Calculated properties

PBEsol on r2SCAN+rVV10 geometries gives (001)-oriented polar orthorhombic Hf0.5Zr0.5O2 (space group Pca2_1) between short-circuited titanium-terminated TiN(111) electrodes (8 cation planes thick, ordered alloy, rock-salt TiN strained to fit the film, abrupt single-domain model, polarization counted from cubic fluorite, with Y in place of all the outermost cations and 1/2 O removed for each outermost cation at its top interface, polarized away from the top interface) (remark: not checked against measurements; the film became distorted at an interface; the reference film became distorted at an interface) a shift in the top-electrode electron injection barrier, referenced to the stoichiometric interface of 0.83 eV.

TASK on r2SCAN+rVV10 geometries predicts that a zero-bias MIM junction of FE Hf0.5Zr0.5O2(001) (Pca2_1) with W(110) on both sides (8 cation planes thick, ordered alloy, bcc W strained to fit the film, abrupt single-domain model, polarization counted from cubic fluorite, with Zr in place of all the outermost cations at its top interface, polarized toward the top interface) (remark: not checked against measurements) has a shift in the top-electrode electron injection barrier, referenced to the stoichiometric interface of 0.08 eV.

TASK on r2SCAN+rVV10 geometries predicts that (001)-oriented polar orthorhombic Hf0.5Zr0.5O2 (space group Pca2_1) between short-circuited oxygen-terminated RuO2(100) electrodes (8 cation planes thick, ordered alloy, rutile RuO2 strained to fit the film, abrupt single-domain model, polarization counted from cubic fluorite, with 1/2 O removed and 1/2 F added for each outermost cation at its top interface, polarized toward the top interface) (remark: not checked against measurements; an electrode reconstructed; sensitive to spin in the reference capacitor; the reference film became distorted at an interface) has a shift in the top-electrode electron injection barrier, referenced to the stoichiometric interface of 0.06 eV.